crystal  system  method  remark  log10 of the Eyring rate per bond in s⁻¹ (80 °C, in pure water)  log10 of the Eyring rate per bond in s⁻¹ (160 °C, in pure water)
hydrolytic cleavage of the germanium–silicon bond of the SiGe model compound Ge(GeH3)2(OH)-SiH3 by H2O in an aqueous medium  +3 explicit H2O, pure H2O, direct, no adduct  PBE0-D3(BJ)/SMD//B3LYP-D4  this method missed its lab check; the change with temperature is unreliable; ωB97M-V's barriers for Ge and SiGe are far above those from measured etch rates  -12.4  -9.3